Calculated properties

α-cristobalite SiO₂(101) surface with 4.9 single silanol groups per nm², C atom (in C3H9OSi; bonded to 3 H and O) of the adsorbed product of the step O-SiMe3* + H2O2 → O-SiMe2(OMe)* + H2O (earlier: SiMe3(NMe2) binds at O-H and loses NMe2 as HNMe2), adsorbate coverage of 0.61 per nm² by r2SCAN ΔSCF on r2SCAN+rVV10 geometries (remark: not checked against measurements; the product may have lower forms) => ΔBE(C 1s) vs. C bonded to 3 H and 1 Si in Me3SiNMe2(g) 2.52 eV, C 1s core-electron binding-energy shift excluding final-state relaxation, relative to C coordinated by 3 H and Si in gas-phase SiMe₃(NMe₂) 2.66 eV, final-state term of ΔEB(C 1s) relative to C bonded to 3 H and Si in gaseous (CH3)3SiN(CH3)2 -0.14 eV
hydroxylated monoclinic HfO₂(1̄11) surface (2.3 terminal OH/nm², 2.3 bridging OH/nm²), C atom (in C3H9Si; bonded to 3 H and Si; one of 3 alike) of the adsorbed product of the step O-H* + SiMe3(NMe2) → O-SiMe3* + HNMe2, adsorbate coverage of 0.76 per nm² by PBEsol ΔSCF on r2SCAN+rVV10 geometries (remark: not checked against measurements; the product may have lower forms) => ΔBE(C 1s) vs. C bonded to 3 H and 1 Si in Me3SiNMe2(g) -0.48 eV